Simulation summary

dysprosium(III) oxide (No. 164), dysprosium monovacancy, growth conditions giving the lowest defect formation energy by r2SCAN with HSE06 band edges (remark: further charges may be stable) => ΔE_f(q = +3) with the Fermi energy at the VBM 3.26 eV, ΔE_f(q = +2) with the Fermi energy at the VBM 3.05 eV, ΔE_f(q = +1) with the Fermi energy at the VBM 3.96 eV, ΔE_f(q = 0) with the Fermi energy at the VBM 5.14 eV, ΔE_f(q = -1) with the Fermi energy at the VBM 6.23 eV, ΔE_f(q = -3) with the Fermi energy at the VBM 9.00 eV
LaFeB (No. 129) by r2SCAN+rVV10 => d_NN(Fe–B) 2.09 angstrom, d_NN(La–B) 2.86 angstrom
rhombohedral Ca3SiO5 (R3m), C on O's site, site 9b at 0.12 0.88 0.46 by HSE06 (remark: The perfect crystal gains by a distortion that a defect or a carrier set off in another calculation, so it is probably unstable at 0 K, and these numbers are for the undistorted form) => ε(+3/+4) − E_v 0.09 eV, E_c − ε(+3/+4) 4.73 eV, ε(+2/+3) − E_v 0.96 eV, E_c − ε(+2/+3) 3.86 eV, ε(+1/+2) − E_v 1.74 eV, E_c − ε(+1/+2) 3.08 eV
Sm2Ta2O7Cl2 (C2/m), (010) surface, ending in Sm2Ta2O7Cl2 over Sm2Ta2O7Cl2, from the bulk band edges by HSE06 (remark: 4f levels left out) => EA 2.7 eV
Ti2Rh2SbAs (No. 6), electron self-trapping by r²SCAN (remark: no self-trapped carrier was found) => polaron binding energy 0.00 eV
BaCaCuF6 (Imma), (010) surface, ending in half a plane of F over Cu, from the bulk band edges by r²SCAN => ionization potential 6.0 eV
hexagonal erbium disilicide, (10-11) slab, outermost layer Si, subsurface Er by r²SCAN => surface formation energy 0.6 J/m^2
Ca2TiSnSi2O10 (No. 2), calcium monovacancy, growth conditions giving the lowest defect formation energy by r2SCAN with HSE06 band edges => ΔE_f(q = +1) with the Fermi energy at the VBM 3.38 eV, ΔE_f(q = -1) with the Fermi energy at the VBM 5.09 eV, ΔE_f(q = -2) with the Fermi energy at the VBM 6.92 eV
K2GeAs2 (No. 72), silicon substitutional on arsenic, growth conditions giving the lowest defect formation energy by r2SCAN+rVV10 with HSE06 band edges (remark: further charges may be stable) => defect formation enthalpy with the Fermi energy at midgap 1.40 eV
Pb0.933Ge0.067Se (Fm-3m), random alloy by r2SCAN+rVV10 => ΔH_f -0.6 eV/atom
Mg3HgTe4 (No. 215), mercury monovacancy by r2SCAN+rVV10 with HSE06 band edges => number of unpaired spins in charge state -1 1, number of unpaired spins in charge state -2 0.00
YSAG (yttrium scandium aluminum garnet), neutral aluminum monovacancy, Al-rich by r²SCAN => unrelaxed E_form 13.54 eV, variation of the total magnetic moment 1 μ_B
GdOF (R-3m), (10-11) surface, ending in F over Gd by r²SCAN => surface formation energy 1.1 J/m^2
Ba3SrCa2Te6 (No. 12), (11-2) slab, outermost layer Ba3SrCa2Te6, subsurface Ba3SrCa2Te6 by r2SCAN+rVV10 => Δz of surface Ca (positive away from the slab center) -0.23 angstrom, Δz of surface Ba (positive away from the slab center) 0.01 angstrom, Δz of surface Sr (positive away from the slab center) -0.07 angstrom
Zn2SnSe4 (No. 82), tin interstitial by r2SCAN+rVV10 with HSE06 band edges (remark: further charges may be stable) => number of unpaired spins in charge state +4 0.00, number of unpaired spins in charge state +3 1, number of unpaired spins in charge state +2 0.00, number of unpaired spins in charge state 0 0.00
ZnGa3ON3 (P1), Mg on Ga's site, site 1a at 0.15 0.32 0.76 by r2SCAN with HSE06 band edges (remark: further charges may be stable) => ε(-1/0) − E_v 0.37 eV, E_c − ε(-1/0) 2.24 eV
scheelite strontium tungstate, nitrogen substitutional on oxygen by r2SCAN with HSE06 band edges (remark: further charges may be stable) => ε(+2/+3) − E_v 0.85 eV, E_c − ε(+2/+3) 5.20 eV, ε(0/+2) − E_v 1.70 eV, E_c − ε(0/+2) 4.35 eV, ε(-1/0) − E_v 2.59 eV, E_c − ε(-1/0) 3.45 eV
CaAl2Ge2 (No. 164), (10-10) slab, outermost layer Ca, subsurface AlGe by r²SCAN => E_vac − E_F 2.8 eV
orthorhombic lanthanum scandate (No. 62), oxygen monovacancy, 4c site (0.47, 0.25, 0.6) by r2SCAN with HSE06 band edges (remark: further charges may be stable) => spectral width of the emission at T = 300 K (h⁺ capture, initial q = +1) 0.57 eV
CaMg(AsO4)F (C2/c), interstitial H, in the growth that favours it most by r2SCAN with HSE06 band edges => ΔE_f(q = +1) with the Fermi energy at the VBM -2.29 eV, ΔE_f(q = 0) with the Fermi energy at the VBM 2.49 eV, ΔE_f(q = -1) with the Fermi energy at the VBM 6.67 eV
gallium(III) arsenide, migration of the copper interstitial, zinc-blende, charge state +1 by HSE06 => 3D migration barrier 0.21 eV
Fe3SnGe (No. 166), (0001) slab, outermost layer half a layer of Sn, subsurface Fe3Ge by r²SCAN => E_vac − E_F 4.7 eV
strontium chromate (No. 88), chromium monovacancy, growth conditions giving the lowest defect formation energy by r2SCAN with HSE06 band edges => ΔE_f(q = +3) with the Fermi energy at the VBM 0.34 eV, ΔE_f(q = +2) with the Fermi energy at the VBM 0.95 eV, ΔE_f(q = +1) with the Fermi energy at the VBM 2.02 eV, ΔE_f(q = 0) with the Fermi energy at the VBM 5.06 eV, ΔE_f(q = -1) with the Fermi energy at the VBM 8.49 eV, ΔE_f(q = -2) with the Fermi energy at the VBM 12.24 eV
Ga2SbP (No. 122), antimony monovacancy, growth conditions giving the lowest defect formation energy by r2SCAN with HSE06 band edges (remark: further charges may be stable) => defect formation enthalpy with the Fermi energy at midgap 2.73 eV